[optB88-vdW//rev-vdW-DF2] the reaction Ru(Me-amd)2(CO)2* + H* → Ru(Me-amd)(CO)2* + HMe-amd* on Ru(10-11), HMe-amd: N,N'-dimethylacetamidine, Me-amd: N,N'-dimethylacetamidinate (remark: this method puts whole depositions too far uphill): reaction energy (each species adsorbed separately) = -0.69 eV